Crystal & Space group & Functional & Result \\
\hline
C11H11BrO2S & Cc & r2SCAN+rVV10 & 3p-projected electron count per S site in the occupied bands 2.8; S 3p-band center vs. VBM (occupied states) -4.91 eV; 4p-projected electron count per Br site in the occupied bands 5.0; Br 4p-band center vs. VBM (occupied states) -2.43 eV \\
LuCmV2O8 & I-4m2, No. 119 & DFT-r2SCAN & number of electrons in occupied 5f states per curium atom 7.1; occupied Cm 5f band center relative to the VBM -0.46 eV; 3d-projected electron count per V site in the occupied bands 2.9; V 3d-band center vs. VBM (occupied states) -3.94 eV; 2p-projected electron count per O site in the occupied bands 4.8; O 2p-band center vs. VBM (occupied states) -2.92 eV \\
Y5IrIn2 & Pnma & DFT-r2SCAN & 5p-projected electron count per In site in the occupied bands 2.6; EF-referenced center of mass of the occupied In 5p partial DOS -1.46 eV \\
Ti2CrNi & Fm-3m & DFT-r2SCAN & 3d-projected electron count per Ti site in the occupied bands 2.9; EF-referenced center of mass of the occupied Ti 3d partial DOS -1.80 eV; 3d-projected electron count per Cr site in the occupied bands 5.5; EF-referenced center of mass of the occupied Cr 3d partial DOS -1.06 eV; 3d-projected electron count per Ni site in the occupied bands 8.7; EF-referenced center of mass of the occupied Ni 3d partial DOS -2.72 eV \\
CaInVCl6 & P312, No. 149 & r2SCAN+U+rVV10 & 5s-projected electron count per In site in the occupied bands 1.9; In 5s-band center vs. VBM (occupied states) -1.94 eV; 5p-projected electron count per In site in the occupied bands 0.7; 3d-projected electron count per V site in the occupied bands 3.4; V 3d-band center vs. VBM (occupied states) -2.57 eV; 3p-projected electron count per Cl site in the occupied bands 5.6 \\
La3Au4Al7 & C2/m & DFT-r2SCAN & 3p-projected electron count per Al site in the occupied bands 2.2; EF-referenced center of mass of the occupied Al 3p partial DOS -3.07 eV \\
CeAsSe & Pnma, No. 62 & DFT-r2SCAN & 5d-projected electron count per Ce site in the occupied bands 1.9; 4f-projected electron count per Ce site in the occupied bands 1.2; EF-referenced center of mass of the occupied Ce 4f partial DOS -0.41 eV; 4s-projected electron count per As site in the occupied bands 1.6; EF-referenced center of mass of the occupied As 4s partial DOS -10.83 eV; 4p-projected electron count per As site in the occupied bands 3.4 \\
NbIr3Ga2 & P4/mmm, No. 123 & DFT-r2SCAN & 4p-projected electron count per Ga site in the occupied bands 2.2; EF-referenced center of mass of the occupied Ga 4p partial DOS -5.17 eV \\
lanthanum copper oxysulfide & P4/nmm, No. 129 & DFT-r2SCAN & 5d-projected electron count per La site in the occupied bands 1.3; La 5d-band center vs. VBM (occupied states) -3.89 eV; 4f-projected electron count per La site in the occupied bands 0.2; La 4f-band center vs. VBM (occupied states) -2.91 eV; 3d-projected electron count per Cu site in the occupied bands 9.8; Cu 3d-band center vs. VBM (occupied states) -2.06 eV \\
C3H6F3O3SSe2 & P-1, No. 2 & r2SCAN+rVV10 & 2p-projected electron count per C site in the occupied bands 2.7; C 2p-band center vs. VBM (occupied states) -5.14 eV; 1s-projected electron count per H site in the occupied bands 0.7; H 1s-band center vs. VBM (occupied states) -5.80 eV; 2p-projected electron count per O site in the occupied bands 4.8; O 2p-band center vs. VBM (occupied states) -3.14 eV \\
Ba2CaPd4Sb3 & P-4m2, No. 115 & r2SCAN+rVV10 & 5p-projected electron count per Ba site in the occupied bands 6.0; EF-referenced center of mass of the occupied Ba 5p partial DOS -13.59 eV; 4d-projected electron count per Pd site in the occupied bands 9.5; EF-referenced center of mass of the occupied Pd 4d partial DOS -3.08 eV; 5s-projected electron count per Sb site in the occupied bands 1.7; EF-referenced center of mass of the occupied Sb 5s partial DOS -9.66 eV \\
C12H10O2S2 & P21/c & r2SCAN+rVV10 & 2p-projected electron count per C site in the occupied bands 2.8; C 2p-band center vs. VBM (occupied states) -4.63 eV; 1s-projected electron count per H site in the occupied bands 0.7; H 1s-band center vs. VBM (occupied states) -5.31 eV; 2p-projected electron count per O site in the occupied bands 4.6; O 2p-band center vs. VBM (occupied states) -3.45 eV \\